Simulation summary

Within r²SCAN, He_i migration in dinickel silicide [Pnma, No. 62] (at the top of the highest barrier on the 3D diffusion pathway, 3 Ni and 1 Si neighboring He) is found to have a minimum He-Ni distance of 1.67 angstrom, a minimum He-Si distance of 2.12 angstrom, a distance from He to the nearest ideal Ni lattice site of 1.37 angstrom and a jump length λ of the helium atom of 2.36 angstrom.